Computed values

Task: estimate the MACE-MPA-0 (machine-learned potential) result for monoclinic Pt3RuGe2Si2 in No. 6.
Answer: volume 15.6 Å³ per atom

Task: estimate the GFN1-xTB (tight binding) result for trigonal InGa5NAs5 in No. 156.
Answer: volume 22.1 Å³ per atom

Q: What does AM05 give for Sn2ZrGeO8 in Pmm2?
A: The volume is 11.0 Å³ per atom.

Q: What does DFT (PBEsol) give for rhombohedral Al4NPAs2 in No. 160?
A: The volume is 18.9 Å³ per atom.